{"formula": "Ca3Au", "sg": "Pnma, #62", "xc": "r²SCAN", "shear modulus [GPa]": 11, "Young's modulus [GPa]": 28}
{"formula": "MgHgZn2S4", "sg": "I-4, #82", "xc": "r²SCAN", "shear modulus [GPa]": 25, "Young's modulus [GPa]": 67}
{"formula": "OsAs4", "sg": "C2221", "xc": "r²SCAN", "shear modulus [GPa]": 86, "Young's modulus [GPa]": 211}
{"formula": "Ru2Al3", "sg": "I4/mmm", "xc": "r²SCAN", "shear modulus [GPa]": 121, "Young's modulus [GPa]": 300}
{"formula": "Bi4MgO9", "sg": "P2/c, #13", "xc": "r²SCAN", "shear modulus [GPa]": 37, "Young's modulus [GPa]": 97}
{"formula": "Co3Al4", "sg": "R-3m, #166", "xc": "r²SCAN", "shear modulus [GPa]": 93, "Young's modulus [GPa]": 227}
{"formula": "Th2Se5", "sg": "Pbcn, #60", "xc": "r2SCAN+rVV10", "shear modulus [GPa]": 44, "Young's modulus [GPa]": 114}
{"formula": "Ag2PbS3", "sg": "P21/c, #14", "xc": "r²SCAN", "shear modulus [GPa]": 8, "Young's modulus [GPa]": 22}
{"formula": "Fe3Rh", "sg": "Fm-3m, #225", "xc": "r²SCAN", "shear modulus [GPa]": 87, "Young's modulus [GPa]": 229}
{"formula": "AuGaO2", "sg": "P63/mmc, #194", "xc": "r²SCAN", "shear modulus [GPa]": 60, "Young's modulus [GPa]": 162}
{"formula": "La3Bi2Se", "sg": "P-3m1, #164", "xc": "r2SCAN+rVV10", "shear modulus [GPa]": 33, "Young's modulus [GPa]": 84}
{"formula": "Mg11Mn2O13", "sg": "Immm, #71", "xc": "r2SCAN+U", "shear modulus [GPa]": 120, "Young's modulus [GPa]": 290}